First-principles data

Sc3Zr3MnAs2 (P31m), Na substituting for Zr, 1 in 9 by HSE06 hybrid DFT → DOS within ~0.4 eV of E_F 0.577 states/eV per atom
IrBiS (Pca21) by SevenNet-l3i5+D3(BJ) (machine-learned potential) → lowest optical-branch frequency at the BZ center (negative for an imaginary mode) 67.67 cm-1
Ba3Sc4O9 (#166) by rev-vdW-DF2 (remark: doubtful: it includes the strain energy of another functional's geometry) → ΔH_f -3.49 eV atom⁻¹
HfPt3S2Se6 (#8) by PBE0 → computed largest energy gap near the Fermi level 1.244 eV, computed occupied-unoccupied gap 1.244 eV
NbV5W4 (P4/mmm), (101) surface, 12.0 Å film by N12 → computed band gap 0.00 eV
Sc3RuGa2Zn3 (#189) by r²SCAN+SOC → average volume per atom 17.3 Å3/atom
ordered W0.5Mo0.5GeSi (#123), neutral antisite Si on the Mo sublattice, 24-atom cell, from the pure elements by mBEEF (remark: doubtful: it includes the strain energy of another functional's geometry) → E_f 4.94 eV
Mg4ZrAg5 (#123) by GGA-PBEsol (remark: without LO-TO splitting) → top zone-centre optical mode 236 cm-1